DFT results

formula; system; theory; remark; common logarithm of the rate coefficient in s⁻¹ for reaction from the adsorbed state at T = 300 °C; common logarithm of the rate coefficient in s⁻¹ for reaction from the adsorbed state at T = 400 °C
(101) face of α-cristobalite (SiO2) bearing 4.9 single silanols (≡Si–OH) per square nanometre; reaction O-H* + Si3H8 → O-SiH2(SiH3)* + SiH4 (first ligand exchange), cell area 1.63 nm²; transition-state theory on HSE06-D3(BJ)//r²SCAN+rVV10; r2SCAN+rVV10 missed its lab check on barriers; -3.7; -1.5